When BaSi2As2 (space group P42mc) is calculated with r2SCAN+rVV10, the energy of formation is -0.66 eV per atom. When cubic Mg2CoH6 (space group Fm-3m) is calculated with r²SCAN, the volume is 7.1 Å³ per atom. When trigonal Rb2Ag7 (space group P-3m1) is calculated with r²SCAN, the energy of formation is 0.13 eV per atom. We ran r2SCAN+rVV10 on tetragonal TmVTeO6 (space group P-421m) and found that its density is 6.41 g/cm³ and its energy above competing phases is 76 meV/atom. We ran r²SCAN on rhombohedral Li5CN3 (space group R32) and found that its net moment is 0.00 μB per atom. When monoclinic Ba2PbIrO6 (space group C2/m) is calculated with r²SCAN, the volume is 15.9 Å³ per atom. We ran GGA-PBE on Y2CoAlO6 (space group P21/c) and found that its net moment is 0.00 μB per atom. We ran r²SCAN on La4Cu3ReO12 (space group P63/mmc) (remark: the magnetic order is undecided) and found that its largest atomic moment is 0.45 μB, its magnetisation is 0.08 T, its size of the spin polarisation at Fermi level is 20 % and its lead of parallel spins over the best other order is 0.0 meV per magnetic atom.